First-principles data

With HSE06 on r2SCAN geometries, we obtain for a Ga atom (bonded to 4 O; 3.99 Å from the defect) at interstitial H (charge +1; as a hydroxyl; nearest metals Ga at 2.2 Å, Zn at 2.3 Å, Zn at 2.4 Å, In at 3.1 Å and Ga at 3.1 Å) in low-density amorphous InGaZnO4 (4.75 g/cm³) (remark: such values missed their lab check; a learned potential made the glass; includes a lasting rearrangement of the glass) a C_Q(⁷¹Ga) of -15.5 MHz. Calculations on a Ga atom (with a share of the trapped electrons; neighbours O at 1.87, 1.87 and 1.88 Å; nearest metal Ga at 2.36 Å; 4.85 Å from the defect) at an O vacancy holding one H (charge -1; as H on metal; the missing O was bonded to 3 Ga; nearest metals Ga at 1.6 Å, Ga at 1.9 Å, Ga at 2.4 Å, Ga at 3.2 Å and Ga at 3.5 Å) in glassy Ga2O3 with HSE06 on r2SCAN geometries (remark: such values missed their lab check; a learned potential made the glass; metals trap two of the electrons, and in HSE06 such forms are almost never as stable as charge +1) yield a C_Q(⁷¹Ga) of -27.5 MHz and an EFG asymmetry parameter η of 0.26. Calculations on a Ga atom (bonded to 5 O; 2.72 Å from the defect) at an O vacancy holding two H (charge +2; as one H on metal and a hydroxyl; the missing O was bonded to 1 In and 2 Ga; nearest metals Ga at 1.6 Å, In at 2.1 Å, Ga at 2.7 Å, Ga at 3.0 Å and In at 3.2 Å) in amorphous In-Ga oxide (In:Ga = 1:1) with DFT (r2SCAN) (remark: such values missed their lab check; a learned potential made the glass) yield a C_Q(⁷¹Ga) of -7.7 MHz and an EFG asymmetry parameter η of 0.48. With HSE06 on r2SCAN geometries, we obtain for a Ga atom (bonded to 4 O; 3.31 Å from the defect) at interstitial H (charge -1; as H on metal; nearest metals Ga at 1.6 Å, Ga at 2.1 Å, Ga at 2.9 Å, Zn at 3.1 Å and Zn at 3.2 Å) in Ga-Zn-O in the amorphous phase (Ga:Zn at. ratio 2:1) (remark: such values missed their lab check; a learned potential made the glass; usually not the lowest form at this charge; includes a lasting rearrangement of the glass) a C_Q(⁷¹Ga) of 17.2 MHz. With r2SCAN with semicore states, we obtain for a Ga atom (bonded to 4 O at 1.81 to 1.91 Å) (the lower in coupling of 2 such) in amorphous oxide with a metal composition of In:Ga:Zn = 1:3:2 (pristine, quenched model 5) (remark: such values missed their lab check; a learned potential made the glass) a C_Q(⁷¹Ga) of -22.6 MHz.